Simulation summary

Formula & Space group & System & Method & Remark & Result \\
\hline
TiRuSi(100) slab & Pnma & 12.1 Å film & HISS & - & D(E) averaged from about 0.2 eV below to about 0.2 eV above E$_{F}$ 0.470 states/eV per atom \\
Y$_{5}$Au$_{4}$Al(110) slab & P4/mmm & 7.5 Å film & GAM & doubtful & D(E) averaged from about 0.2 eV below to about 0.2 eV above E$_{F}$ 0.970 states/eV per atom \\
Co$_{4}$PdNi(11$\bar{2}$0) slab & P$\bar{6}$m2 & 5.1 Å film & DFT-r2SCAN & - & D(E) averaged from about 0.2 eV below to about 0.2 eV above E$_{F}$ 0.865 states/eV per atom; largest local spin magnetic moment μ$_{spin}$ 2.151 μB \\
Ag2In & Pnma & (010) surface, 4.2 Å film & DFT-HSE06 & doubtful & D(E) averaged from about 0.2 eV below to about 0.2 eV above E$_{F}$ 0.244 states/eV per atom \\
HfTi2C2 & R-3m & (11-20) surface, 9.4 Å film & DFT-HSE06 & - & D(E) averaged from about 0.2 eV below to about 0.2 eV above E$_{F}$ 0.429 states/eV per atom \\
Hf$_{3}$P(010) slab & Cmcm & 15.4 Å film & SOGGA & - & D(E) averaged from about 0.2 eV below to about 0.2 eV above E$_{F}$ 0.909 states/eV per atom \\
ScAuZnAl(110) slab & F$\bar{4}$3m & 9.1 Å film & optB88-vdW & - & D(E) averaged from about 0.2 eV below to about 0.2 eV above E$_{F}$ 0.475 states/eV per atom \\
SrRuIrSi$_{2}$ & I$\bar{4}$m2 & - & DFT (LDA) & - & D(E) averaged from about 0.2 eV below to about 0.2 eV above E$_{F}$ 0.433 states/eV per atom \\